Formula; Case; Functional; Remark; Maximum restoring force F_max on F [eV/Å]; Height gained by the fluorine atom at the force maximum [Å]; θ_exit (from the surface normal, as the F comes clear) [degrees]; Kinetic energy of F parallel to the surface at the moment of escape [eV]; Kinetic energy of the substrate when F clears the surface [eV]; Largest slab-atom displacement at the moment the ejected F comes clear [Å]
4.9 nm⁻² single-silanol α-cristobalite SiO2(101) modified by 0.6 nm⁻² HF; recoil ejection of F from the surface, kick along the outward normal to the F atom, which has 1 F-Si bond to the surface and lies 1.62 Å below the highest atom, 1.63 nm² cell at 0 K, one trajectory after a recoil of 8.628 eV; r²SCAN molecular dynamics; -; 4.50; 0.45; 10; 0.03; 0.52; 1.41
initially bare cubic TaN(100), then modified (N replaced by 3 F: 1.3 per nm²); recoil ejection of F from the surface, kick along the outward normal to the F atom, which has 1 F-Ta bond to the surface and is outermost, 0.77 nm² cell at 0 K, one trajectory after a recoil of 6.3 eV; r²SCAN molecular dynamics; the fragment may still share charge with the slab where its flight was stopped; 3.35; 0.54; 2; 0.00; 0.06; 0.22
F/W(110) at a coverage of 4.7 atoms/nm²; recoil ejection of F from the surface, kick along the outward normal to the F atom, which has 3 F-W bonds to the surface and lies 0.12 Å below the highest atom, 0.85 nm² cell at 0 K, one trajectory after a recoil of 5.452 eV; r²SCAN molecular dynamics; -; 2.66; 0.71; 10; 0.03; 0.11; 0.11
TiN(111), with a full layer of F in the places of the next N; recoil ejection of F from the surface, kick along the outward normal to the F atom, which has 3 F-Ti bonds to the surface and lies 0.02 Å below the highest atom, 0.93 nm² cell at 0 K, one trajectory after a recoil of 7.286 eV; r²SCAN molecular dynamics; -; 3.14; 0.80; 1; 0.00; 0.18; 0.25